Computed values

| compound | space group | system | method | density of states within about 0.2 eV of the Fermi level [states/eV per atom] |
|---|---|---|---|---|
| hexagonal Pt2Si3 | #194 | pressure: 8 GPa | TASK | 0.207 |
| cubic V3Cr5 | #229 | - | DFT (PBEsol) | 0.615 |